DFT results

* tetragonal Na2MgSiTe4 (I-42m), lattice parameters set to Na2MgSiSe4 values: DFT (PBEsol) lowest optical phonon frequency at Γ (imaginary shown as negative) 63.06 cm⁻¹